At the r2SCAN with spin-orbit coupling, ΔSCF level, Lu2BeO4 (Pnma, No. 62) (ion: Sb3+) shows a Sb³⁺ Stokes shift of 1.70 eV.